Within r2SCAN on r2SCAN+rVV10 geometries, a free-standing (101)-oriented anatase TiO2 film (I41/amd, 6 cation layers thick) (nothing adsorbed on either face) (remark: not checked against measurements) is found to have a surface energy γ (mean of both faces) of 0.68 J/m² and an abs. face-to-face vacuum-level offset of 0.02 eV.
Within ωB97M-V//ωB97X-D3(BJ), the gas-phase dissociative electron attachment e⁻ + HfEt(NMe2) → Hf(NMe2) + C2H5⁻ (remark: not checked against measurements; the spin-orbit correction may lower a closed shell slightly too much) is found to have a minimum energy thermochemically required for the reaction at 0 K of 3.01 eV.
The reaction PhPO3H2 → C6H6O3P* + H* (by O-H scission; PhPO3H2 = phenylphosphonic acid) on Cu(111) (clean surface) (in-plane cell area 0.88 nm², pressure of the gas 10 Pa) was studied in transition-state theory on optB88-vdW//r2SCAN+rVV10 (remark: r2SCAN+rVV10 missed its lab check on sticking probabilities), where its Arrhenius activation energy of the reaction from the adsorbed state at 250 °C equals 0.44 eV, its common logarithm of the forward reaction rate coefficient (per second, from the adsorbed state) at 250 °C equals 8.8, its log10 of the reverse rate constant in s⁻¹ at 250 °C equals 5.6 and its log10 of the reaction probability at 250 °C equals 0.0.
The reaction RuCpEt(CO)2 → Ru(C5H5)Et(CO)* + CO* (RuCpEt(CO)2 = dicarbonyl(cyclopentadienyl)(ethyl)ruthenium) at a full inhibitor layer of bis(dimethylamino)dimethylsilane (bound by SiMe2(NMe2)2 → SiC6H17N2* + ½ H2; 1.9 per nm²), less one molecule per cell, on Ru(0001) (clean surface) (1.57 nm² surface unit cell) was studied in rev-vdW-DF2//r2SCAN+rVV10 (remark: not checked against measurements; an unconfirmed saddle), where its ETS − E(separated reactants) equals -1.99 eV, its ETS − EIS, with the adsorbed state as initial state (IS) equals 0.03 eV and its inhibitor-induced shift in transition-state energy (inhibited minus uninhibited surface, each at its best site) equals 0.66 eV.
gaseous AuCl(PF3)⁻ (doublet, anion of: chloro(trifluorophosphine)gold) was studied in ωB97X-D3(BJ), where its net Hirshfeld charge on the Au atom equals 0.05 e, its net Hirshfeld charge on the Cl atom equals -0.49 e, its net charge on the trifluorophosphine ligand from Hirshfeld population analysis equals -0.56 e, its Hirshfeld spin population ρ_spin(Au) equals 0.09, its Hirshfeld spin population ρ_spin(Cl) equals 0.02 and its Hirshfeld spin population on the trifluorophosphine ligand equals 0.89.
the cobalt–tellurium neutral-atom pair in isolation (lab energies for Te on stationary Co, classical scattering off the repulsive wall of the lowest electronic state found) was studied in scalar-relativistic r2SCAN (remark: not checked against measurements), where its nuclear stopping power per unit atomic number density at 317 eV equals 597 eV Å², its nuclear stopping power per unit atomic number density at 950 eV equals 1140 eV Å², its nuclear stopping power per unit atomic number density at 3165 eV equals 2060 eV Å² and its nuclear stopping power per unit atomic number density at 9495 eV equals 3290 eV Å².
Within r2SCAN with HSE06 band edges, a Sb substitutional on Al (Sb_Al) in ScAl7N8 [Cm] (chemically ordered alloy, 2a site, 4 N neighbors, mean bond length 1.91 Å) (remark: a charge may not be stable) is found to have a ZPL (h⁺ capture at q = +1) of 2.92 eV, a relaxation energy E_rel (hole capture, initial charge +1) of 1.03 eV, a mean phonon energy ħω for hole capture at q = +1 of 64 meV, a lower bound on the Huang–Rhys factor S for hole capture in charge state +1 of 16.1, a classical barrier for nonradiative hole capture in charge state +1 of 0.87 eV and a PL band width W(300 K) for hole capture by the +1 state of 0.66 eV.
An O atom (bonded to 4 Zn; 3.60 Å from the defect) at an O vacancy holding two H (charge +2; as one H on metal and a hydroxyl; the missing O was bonded to 1 In and 3 Zn; nearest metals Zn at 1.9 Å, Zn at 2.2 Å, In at 2.3 Å, Zn at 2.8 Å and Zn at 3.1 Å) in a-InZnO (In:Zn = 1:5) was studied in r2SCAN meta-GGA (remark: such values missed their lab check; a learned potential made the glass), where its ¹⁷O NMR quadrupolar coupling parameter C_Q equals 3.31 MHz and its ηQ equals 0.38.
The reaction HfCl4 → HfCl3* + Cl* at a full inhibitor layer of butanoic acid (bound by nPrCOOH → C4H7O* + O* + ½ H2; 4.0 per nm²), less one molecule per cell, on W(110) (clean surface) (1.48 nm² surface unit cell) was studied in optB88-vdW//r2SCAN+rVV10 (remark: not checked against measurements; the inhibitors move aside, over an unknown barrier), where its reaction energy before product desorption, relative to the separated reactants equals -2.26 eV.
the silicon nitride wet-etch step in which aqueous HF with acetic acid breaks the Si-N bond of the model cluster Si(NHSiH3)2F-NHSiH3 (1 M pre-complexed etchant, +3 explicit H2O, associative route) was studied in ωB97M-V/C-PCM//B3LYP-D4 (remark: this method missed its lab check), where its ΔG of the product complex vs. separated reactants (25 °C) equals -30.9 kJ/mol.
gaseous NbCl5(CO)⁺ (doublet, cation of: carbonylpentachloroniobium) was studied in ωB97X-D3(BJ), where its maximum Hirshfeld Nα − Nβ on one Cl atom equals 0.50 and its unpaired spin population on the carbon monoxide ligand from Hirshfeld analysis equals 0.00.
Within PBE0-D3(BJ)//ωB97X-D3(BJ), HN3 → NNN + H (gas phase) (parent molecule: hydrazoic acid) (remark: not checked against measurements) is found to have a bond strength (BDE, 0 K) of 3.69 eV.
a free-standing (001) film of 3 cation layers cut from polar orthorhombic (Pca21) ZrO2 (polar axis c, with 1 × (F⁻ added on the positive face and O replaced by F on the negative face) per 27 Å² cell) was studied in r2SCAN+rVV10 (remark: not checked against measurements), where its effective coordination number (ECoN) of cation layer 1 from the positive polar face equals 5.5, its effective coordination number (ECoN) of cation layer 2 from the positive polar face equals 6.7 and its effective coordination number (ECoN) of cation layer 3 from the positive polar face equals 5.7.
Within HSE06 on r2SCAN geometries, a Zn atom (bonded to 4 O; 3.63 Å from the defect) at an O vacancy holding one H (charge +1; as H on metal; the missing O was bonded to 1 In, 1 Ga and 1 Zn; nearest metals Ga at 1.5 Å, Zn at 2.4 Å, In at 3.3 Å, Zn at 3.4 Å and Zn at 3.4 Å) in amorphous InGaZnO4 of low density (5.24 g/cm³) (remark: such values missed their lab check; a learned potential made the glass) is found to have a zinc-67 quadrupolar coupling C_Q of 40.0 MHz.
the gas-phase ion-pair formation e⁻ + SiMe(CF3) → SiMe⁺ + CF3⁻ + e⁻ was studied in B2GP-PLYP-D3(BJ)//ωB97X-D3(BJ) (remark: not checked against measurements), where its minimum energy thermochemically required for the reaction at 0 K equals 8.34 eV.
Within r2SCAN meta-GGA, a C substitutional on Si (C_Si) in β-silicon nitride (charge +1, Cs symmetry, local vibrational mode: the 2nd highest of 2) is found to have a mode kinetic energy fraction on the defect C of 0.60, a proportion of the vibrational mode's kinetic energy carried by an N neighbour 1.41 Å away from the C of the defect (greater share of 2 such neighbours) of 0.10, a kinetic energy distribution (KED) fraction for the more weakly contributing of 2 N atoms located 1.41 Å from the defect C of 0.10, a mode kinetic energy fraction on N at 1.38 Å from the defect's C of 0.04 and an angle between the c axis and the displacement of the defect C atom of 2 °.
surface decomposition of AlH3I* to AlH3* + I* on the Al termination of Al3Ta(110) was studied in r2SCAN+rVV10//rev-vdW-DF2 (remark: this method puts whole depositions too far uphill), where its ΔEr (each adsorbed species calculated separately) equals -0.09 eV.
Mg2Ni3P [R-3m] (r2SCAN-optimized geometry) was studied in r2SCAN + Boltzmann transport with a constant relaxation time (remark: this method missed its lab check on Hall coefficients for a constant mean free path; so anisotropic that a polycrystal's value can lie far from the mean), where its ordinary Hall coefficient for B ∥ a and ωcτ ≪ 1 at 295 K (RH < 0 for electrons) equals -1.72 ×10⁻¹⁰ m³/C, its ordinary weak-field Hall coefficient at 295 K with the field along the c axis (negative for electron-like carriers) equals -4.92 ×10⁻¹⁰ m³/C and its 295 K ordinary Hall coeff. (low field, avg. over directions, − for electrons, + for holes) equals -2.79 ×10⁻¹⁰ m³/C.
NaPb3 [Pm-3m] was studied in RPBE + Boltzmann transport with electron-phonon scattering (remark: the same calculation in r2SCAN missed its lab check on Hall coefficients for a constant mean free path), where its low-field ordinary Hall constant at 295 K (positive if hole-like) equals -0.803 ×10⁻¹⁰ m³/C and its 295 K carrier Hall mobility (phonon scattering only) equals 2.3 cm² V⁻¹ s⁻¹.
SiH3 adsorbed on Si-terminated ZrSi2(021) (axes c < a < b) was studied in RPBE//rev-vdW-DF2 (remark: the same calculation in rev-vdW-DF2 missed its lab check), where its E_form using SiH4 gas and H2 gas as references equals -0.65 eV.
single Cs atom on freestanding 1H-phase WSe2 monolayer with two Se vacancies on opposite faces at nearest sites (at the site where it adsorbs) was studied in r2SCAN+rVV10 (remark: this method missed its lab check), where its out-of-plane distance from the centre plane of the sheet equals 3.76 Å.
S at the Σ11 (113)[1-10] symmetric tilt grain boundary in bcc Mo (1 solute atom per 0.99 nm²) was studied in DFT (PBEsol) (remark: only its sign in r2SCAN was checked against measurements), where its effect of solute on work of separation, per solute atom, Rice-Wang (positive = cohesion-enhancing, negative = embrittling), without solute rearrangement to other surface sites equals -1.54 eV.
A Na substitutional on Al (Na_Al) in GaAl7N8 [Cm] (chemically ordered alloy, host site 2a with 4-fold N coordination, d_avg = 1.90 Å, in the growth limit that most favors the defect, μ_Na = -0.15 eV and μ_Al = -2.23 eV vs. the elements) was studied in r2SCAN with HSE06 band edges (remark: a lower state may be missing; not converged with the cell's size; not checked against measurements), where its defect formation energy ΔHD,q (q = -2, EF = EV) equals 8.89 eV and its defect formation energy E^f for a mid-gap Fermi level equals 3.67 eV.
an intermediate of the gas-phase protolysis Ru(EtCp)(dmpd) + HCl → Ru(EtCp)Cl + Hdmpd (singlet, whose only reacting bonds are the old Ru-C and the new H-C; Hdmpd: 2,4-dimethyl-1,3-pentadiene, dmpd: 2,4-dimethylpentadienyl) was studied in ωB97M-V//ωB97X-D3(BJ) (remark: not checked against measurements), where its enthalpy relative to the separated reactants at 298 K equals 28.5 kJ/mol.
Within r2SCAN+rVV10 with PBEsol's Born charges and ε∞, TiO2 in the rutile structure ((111) thin film under 50% of the strain needed to match the RhO2 lattice, space group C2/m, parent rutile axes a ≤ b, single-domain state at 0 K, strain held fixed) (remark: this method missed its lab check; its symmetry isn't settled; undoped rutile TiO2 comes out much too soft) is found to have a through-thickness large-signal dielectric constant κ for a ±1 MV/cm field swing of 277, an induced out-of-plane polarisation at a field of 1 MV/cm of 24.47 μC/cm² and an energy-storage density W at 1 MV/cm normal to the film of 10.26 J/cm³.
The reaction O-HfCl3* + MeNH2 → O-HfCl2(NHMe)* + HCl (co-reactant's ligand exchange; following O-H* + HfCl4 → O-HfCl3* + HCl; the grafted Hf is bonded to one O and one OH of the surface) on α-cristobalite SiO2(101) with single silanols (one OH per surface Si) at 4.9 per nm² (surface cell area 1.63 nm²) was studied in r2SCAN+rVV10, where its d(Hf-N) of the new bond, product equals 2.00 Å.
Within rev-vdW-DF2, 2V_Se (adjacent, on opposite sides of the layer) in free-standing monolayer 1T-HfSe2 (remark: a shallow level, mostly set by the cell's size; depends on the cell's size; such values missed their lab check) is found to have a charge-state transition level (+1/+2) referenced to the VBM of 0.08 eV, a charge-state transition level (+1/+2) under the CBM of 0.48 eV, a (+2/+1) charge transition level relative to the vacuum level of -5.61 eV, a charge-state transition level (0/+1) referenced to the VBM of 0.40 eV, a charge-state transition level (0/+1) under the CBM of 0.17 eV and a (+1/0) charge transition level relative to the vacuum level of -5.29 eV.
Within ωB97M-V//ωB97X-D3(BJ), MoBr4 + SiH4 → Mo(SiH3)Br3 + HBr (silylation, gas phase) (remark: not checked against measurements) is found to have a 298 K reaction enthalpy of 84.8 kJ/mol, a Gibbs free energy of reaction at 100 °C and 1 bar of 77.8 kJ/mol, a Gibbs free energy of reaction at 200 °C and 1 bar of 75.5 kJ/mol, a Gibbs free energy of reaction at 300 °C and 1 bar of 73.1 kJ/mol and a Gibbs free energy of reaction at 400 °C and 1 bar of 70.4 kJ/mol.
An Ag substitutional on Ti (Ag_Ti) in TiB2 (titanium diboride) [P6/mmm] (Δμi ≤ 0 and vacancy E_f ≥ 0 as the only bounds on the rich limits, no limits from other compounds) was studied in RPBE on r2SCAN geometries (remark: not checked against measurements; may not be converged with the cell's size), where its E_sol(Ag), Ti-rich, μ_Ag = E_bulk(Ag) equals 6.59 eV and its E_sol(Ag), B-rich, μ_Ag = E_bulk(Ag) equals 3.49 eV.
Within DFT (PBEsol), Ni at the coincidence interface of Ru(0001) with Ti-terminated TiN(111) (one solute atom per 1.01 nm², matched at 16:13 surface cells, rotated by 13.9°, TiN strained by 0.3% and 0.3%) (remark: not checked against measurements; an idealized interface, with no sites tried inside the TiN) is found to have a solute binding energy at the most stable site relative to a substitutional site in bulk Ru, negative if bound of -0.59 eV.
MoO2Cl2 adsorbed on bare C54-TiSi2(001) (1.57 nm² cell) was studied in transition-state theory on optB88-vdW//r2SCAN+rVV10 (remark: not checked against measurements; the slab has a lower form), where its Arrhenius activation energy of molecular desorption at 250 °C equals 5.13 eV, its 150 °C rate constant for desorption as the intact molecule, as log10(k/s⁻¹) equals -42.1, its 250 °C rate constant for desorption as the intact molecule, as log10(k/s⁻¹) equals -30.4, its 350 °C rate constant for desorption as the intact molecule, as log10(k/s⁻¹) equals -22.5 and its 450 °C rate constant for desorption as the intact molecule, as log10(k/s⁻¹) equals -16.8.
Within PBE0-D3(BJ), gaseous Ag(hfac)(thf) (hfac: hexafluoroacetylacetonato, thf: tetrahydrofuran) is found to have a dipole moment μ of 7.26 D, an ε_HOMO of -6.97 eV, a theoretical ε_LUMO − ε_HOMO of 5.09 eV, a zero-point vibrational energy of 486.5 kJ/mol, a standard molar entropy at 298 K of 623 J/(mol K) and a harmonic wavenumber of the strongest infrared band of 1185 cm^-1.